DFT results

Formula  Symmetry  Theory  Remark  Energy of formation [eV/atom]
FeCoB2  Amm2  SevenNet-l3i5 (machine-learned potential)  -  -0.40
YScTaNbO8  P2  SevenNet-0+D3(BJ) (machine-learned potential)  -  -3.21
In9Ga3Se6Te5S  P31m  PET-OMat-S (machine-learned potential)  doubtful: it includes the strain energy of another functional's geometry  -0.42
Mg3SeTe2  P6_3mc  MACE-MPA-0 (machine-learned potential)  -  -1.00
LaYV2O8  I-4m2  PW91  -  -3.12
HfTiSi2  Pmn2_1  PET-OMAD-S (machine-learned potential)  -  -0.87
SrCaTi2O6  I-42m  rSCAN  doubtful: it includes the strain energy of another functional's geometry  -3.47
Lu2AlGaB8  Amm2  SCAN  doubtful: it includes the strain energy of another functional's geometry  -0.41